CuBeAlWN4 (space group I-4) was studied in HSE06, where its calculated bandgap energy equals 2.94 eV.
BeB2O4 (space group Pc) was studied in HSE06, where its calculated bandgap energy equals 10.38 eV.
Within r²SCAN+rVV10, MoSiO5 (space group Pnma) is found to have a calculated bandgap energy of 2.61 eV.
Al2BeLa4SiO12 (space group I4/mmm) was studied in HSE06, where its calculated bandgap energy equals 4.80 eV.
Mg3GeO5 (space group P63/mmc) was studied in r2SCAN, where its calculated bandgap energy equals 2.18 eV.
MnAg10K42Te27 (space group C2) was studied in r2SCAN, where its calculated bandgap energy equals 1.97 eV.
Within HSE06, OsTiBiO6 (space group R3) is found to have a calculated bandgap energy of 1.41 eV.
Within r²SCAN+rVV10, aluminum antimonate (AlSbO4) (space group P2/c) (non-spin-polarized) is found to have a calculated bandgap energy of 3.11 eV.